DFT results

With DFT (r2SCAN), we obtain for SbTeSe in C2/m a calculated band gap Eg of 0.26 eV.
Calculations on Ag5Sn intermetallic in Cmmm with WC yield a V/N of 18.0 Å³/atom.
Calculations on Re at the Ga position in Heusler Co2MnGa in Fm-3m (12.5% Re) with N12 yield an electronic density of states near the Fermi level (within about 0.4 eV) of 0.568 states/eV per atom, a total magnetization of the cell of 36 Bohr magnetons and a largest local magnetic moment (spin contribution) of 2.892 Bohr magnetons.
With GW (G₀W₀@r2SCAN), we obtain for barium tungsten oxide (Ba3WO6) in R-3 a calculated band gap Eg of 4.56 eV.
Calculations on neutral Al on the Fe site in sodium iron aluminum hydride (NaFeAlH6) in P312 (72-atom cell, from the pure elements) with DFT (r2SCAN) yield an E_f of 1.11 eV.
Calculations on Nb substituting for Hf in HfSb in P213 (1 in 16) with DFT-PBEsol yield an electronic density of states near the Fermi level (within about 0.4 eV) of 0.407 states/eV per atom.
Calculations on Sr at the Ba position (site 2 of 2) in barium scandium zirconium oxide (Ba3ScZr2O9) in P-3m1 (1 in 6) with DFT-PBEsol yield an electronic density of states near the Fermi level (within about 0.4 eV) of 0.662 states/eV per atom.
With vdW-DF2, we obtain for a (1 0 0)-oriented surface of Ni4Au3 intermetallic in I4/mmm (4.1 Å film) a magnetic moment of 0.41 μB per atom.
Calculations on Ge substituting for C (site 5 of 8) in Zr3Si5C8 in P3m1 (1 in 24) with HSEsol yield a calculated largest spacing between adjacent energy levels near the Fermi level of 0.977 eV and a calculated highest occupied to lowest unoccupied eigenvalue gap of 0.977 eV.
With WC, we obtain for VWO4 in I41md an electronic density of states near the Fermi level (within about 0.4 eV) of 0.404 states/eV per atom.
With DFT-PBEsol, we obtain for a (10-11)-oriented surface of Ag5Al2 intermetallic in R-3m (10.0 Å film) (remark: doubtful: the cells may differ in a second way, such as a distortion that only some of them made, so their differences needn't come from the stated change) an electronic density of states near the Fermi level (within about 0.2 eV) of 0.327 states/eV per atom.
Calculations on a (0 1 0)-oriented surface of ordered Cd0.2Zn0.8Se0.6Te0.4 in Imm2 (8.4 Å film) with N12-SX yield an ionization potential of 5.40 eV.